## gaseous Cr(O)H2, name: dihydridooxochromium
ωB97M-V//ωB97X-D3(BJ) results
remark: not checked against measurements
adiabatic electron affinity: 2.13 eV

## sapphire (aluminum(III) oxide), C–Ge complex (C_{O}–Ge_{Al}), charge -1, atom: C with 1 Ge at 1.78 Å and 3 Al at 1.86 to 1.93 Å, part of the defect
r²SCAN ΔSCF results
remark: such values missed their lab check
initial-state part of the C 1s shift (relative to C on Al's site at charge +1): -11.70 eV

## sinoite (disilicon dinitride oxide), oxygen divacancy (V_{O}–V_{O}), q = 0
DFT (r2SCAN) results
remark: the vacancy's electrons may be shared out unevenly
Bader charge of Si (mean over 2 atoms 1.8 Å from the defect's centre): 2.29 e
Bader charge of N (mean over 2 atoms 2.0 Å from the defect's centre): -2.29 e
Bader charge of Si (mean over 2 atoms 2.1 Å from the defect's centre): 2.29 e
Bader charge of N (mean over 2 atoms 2.6 Å from the defect's centre): -2.30 e
Bader charge of N (one atom 3.1 Å from the defect's centre): -2.30 e
Bader charge of N (one atom 3.2 Å from the defect's centre): -2.30 e

## magnesium monoxide (space group Fm-3m), substitutional N on the O site, lowest-energy configuration for each charge state
DD-r²SCAN results
remark: not checked against measurements
transition level above valence band (+1/0): 2.11 eV
pressure coefficient of the transition level's height above the valence band (+1/0): -9 meV/GPa
pressure coefficient of the transition level's depth below the conduction band (+1/0): 74 meV/GPa

## gaseous RuOF4, name: tetrafluorooxoruthenium
r²SCAN-D4//ωB97X-D3(BJ) results
remark: not checked against measurements
vertical ionization energy: 11.37 eV
adiabatic ionization energy: 11.29 eV
vertical electron affinity: 2.88 eV

## gas-phase reaction Ti(SiMe3)(OMe)3 → Ti(OMe)3 + SiMe3
CCSD(T)//PBE0-D3(BJ) results
remark: not checked against measurements
bond dissociation enthalpy at 298 K: 207.7 kJ/mol

## InGaZnO4 with an amorphous structure, O atom (bonded to 1 In, 1 Ga and 1 Zn; 3.65 Å from the defect) at interstitial H (charge -1; as H on metal; nearest metals Ga at 1.7 Å, Zn at 1.7 Å, Zn at 2.8 Å, Ga at 3.1 Å and Zn at 3.2 Å)
DFT (r2SCAN) results
remark: such values missed their lab check; a learned potential made the glass; usually not the lowest form at this charge; the sign means little, as η is near 1
quadrupole coupling C_Q of ¹⁷O: -4.62 MHz
field-gradient asymmetry η: 0.96

## TS1 for Si–N cleavage by H3PO4 in the SiCN cluster model Si(OH)3-N(CH3)2 in aqueous solution, 3 further explicit waters, etchant at 1 mol/L, associative path; at this point: Si-O forms
ωB97M-V/SMD//B3LYP-D4 results
Si-N Wiberg bond order (bond to the leaving group): 0.53
intrinsic atomic orbital charge on the central Si: 1.88 e
intrinsic atomic orbital charge on the leaving N: -0.49 e
Si-O Wiberg bond order (forming bond): 0.09

## amorphous HfO2 with 6.7 OH/nm², reaction O-H* + Hf(MeCp)2Me2 → O-Hf(MeCp)Me2* + MeCpH (Hf(MeCp)2Me2 = dimethylbis(methylcyclopentadienyl)hafnium) at a full inhibitor layer of bis(dimethylamino)dimethylsilane (bound by SiMe2(NMe2)2 + H* → SiC4H12N* + C2H7N; 1.7 per nm²), in-plane cell area 1.19 nm², pressure of the gas 10 Pa
transition-state theory on HSE06-D3(BJ)//r²SCAN+rVV10 results
remark: not checked against measurements; a higher saddle may lie on the way; a surface atom is drawn up, over an unknown barrier; an unconfirmed saddle; crowded by its periodic images; one patch of a glass that a learned potential made; with estimated vibrations
log10 of the net rate per site in s⁻¹, ignoring competing reactions (150 °C): -33.6
log10 of the net rate per site in s⁻¹, ignoring competing reactions (250 °C): -27.7
log10 of the net rate per site in s⁻¹, ignoring competing reactions (350 °C): -23.6

## gas-phase negative ion formation via e⁻ + B(SiH3)Cl2 → B(SiH3)Cl⁻ + Cl
CCSD(T)//ωB97X-D3(BJ) results
remark: not checked against measurements; a ground state's spin is unsure
thermochemical threshold energy at 0 K: 4.15 eV

## V_O with 2 added F near the a-Al2O3/a-InGaZnO4 interface, within non-crystalline InGaZnO4, 1.6 Å from interface no. 2
hybrid DFT (HSE06) results
remark: one site in one model; not checked against measurements
binding energy (positive if bound) relative to 2 free F atoms (charge 0 before and after): 8.61 eV

## an O vacancy near the interface of monoclinic HfO2(001) on amorphous SiO2, 1.5 Å into the monoclinic HfO2 from interface 1, total charge 0, reaction: the O vacancy + H2 → 2 H on its cations
DFT (r2SCAN) results
remark: one path at one site in one model; the H2 is bound to the site; the start was held apart, and is no minimum; not checked against measurements
reaction energy (final less initial state): -1.38 eV